Calculated properties

r²SCAN+rVV10 run on OH-terminated disordered RuO₂ layer on Ru(0001) at 3.8 OH/nm², modelling native ruthenium oxide, reaction O-H* + MoOF4 → O-MoOF3* + HF, cell footprint 1.57 nm² (remark: not checked against measurements; one patch of a glass that a learned potential made) finished: reaction energy to the adsorbed products, relative to the separated reactants = -1.25 eV, net reaction energy with reactants and products at infinite separation = -0.78 eV, reaction energy from the separated reactants to the separated products, with the surface annealed = -1.04 eV, gaseous product desorption energy = 0.47 eV